First-principles data

* tantalum molybdenum carbide (TaMoC) in Pnma, orthorhombic: r²SCAN magnetic moment 0.00 μB per atom
* BeZnGa$_4$SnGeP$_8$ in P$\bar{4}$2$_1$m, tetragonal: r²SCAN magnetic moment 0.00 μB per atom
* sodium lithium lutetium fluoride (NaLi$_2$LuF$_6$) in R3, rhombohedral: r²SCAN magnetic moment 0.00 μB per atom
* lanthanum sulfobromide (LaSBr) in Pnma, orthorhombic: r2SCAN+rVV10 magnetic moment 0.00 μB per atom